Calculated properties

crystal; system; functional; remark; effective electron correlation energy (U) [eV]
O2 as a molecular interstitial in an amorphous InGaZnO4 model obtained by cooling at 270 K ps⁻¹; void-adjacent site where it sits as triplet O2 in charge state 0, neither O bonded to a metal; HISS; "a learned potential made the glass; not checked against measurements, and a related check on crystals missed; one site in one model"; 0.90